DFT-r2SCAN run on FeCoSi2 (P21) finished: shear modulus μ = 145 GPa, elastic modulus (E) = 361 GPa